DFT results

Calculations on C$_2$Cl$_2$O$_2$Pt (Cmcm) (gap: HSE06, wavelength: 589, thickness: 500) with r2SCAN+D4 with independent particles and HSE06's gap, where absorption reaches 1 per μm yield a photon energy at α = 1 × 10⁴ cm⁻¹ of 4.33 eV.
With r²SCAN, we obtain for CGaNa (P4/nmm) a calculated smallest valence-to-conduction band separation at the same k-point of 0.92 eV.
With r²SCAN, we obtain for EuNbO$_4$ (P2/c) (remark: the magnetic order is undecided) a net spin moment of 0.0 μ_B/atom.
With r2SCAN+U, we obtain for CrO$_4$Zn (Cmcm) a net spin moment of 0.0 μ_B/atom.
With r2SCAN+D4, we obtain for LiAsTeS (Pm) a formation energy from the elements of -0.6 eV/atom.
With r²SCAN, we obtain for NaO$_3$Ru (Pnna) a V/N of 12 Å³ per atom.
With r2SCAN+rVV10, we obtain for CoFeO$_5$P (C2/c) a formation energy from the elements of -1.9 eV/atom.
Calculations on O$_4$TiW (I4$_1$md) with r2SCAN+U fit to orders, Monte Carlo yield a Curie temperature T$_C$ by total-energy mapping of 111 K.